First-principles data

Crystal & Case & Functional & Remark & Result \\
\hline
the reaction MoOCl4* + Si* → MoOCl3* + SiCl* on Mo(110) precovered with 10.7 Si per nm² & 1.12 nm² cell & RPBE//rev-vdW-DF2 & the surface itself rearranges; an adsorbed state may be short-lived; it may split as it lands; a ligand has nearly left the adsorbed molecule; only an estimate, as no saddle converged & E_act vs. separately adsorbed reactants 0.59 eV \\
the gas-phase dissociative ionization e⁻ + TiCl(NMe2)2 → Ti(NMe2)2⁺ + Cl + 2 e⁻ & - & r2SCAN-D4//ωB97X-D3(BJ) & not checked against measurements & thermodynamic threshold energy at 0 K 10.90 eV \\
loss of Br⁻ from gaseous FeBr(CO)4⁻ to give Fe(CO)4 & - & ωB97M-V//ωB97X-D3(BJ) & not checked against measurements; the double hybrid and the other functionals disagree; a ground state's spin is unsure & D(0 K) 1.79 eV \\
gas-phase reaction PMe3 + NH3 → PMe2(NH2) + CH4 & - & r2SCAN-D4//PBE0-D3(BJ) & not checked against measurements; the barrier from the reactants' complex may be much higher & one-step barrier height in enthalpy at 298 K with respect to the free reactants 271.5 kJ mol⁻¹ \\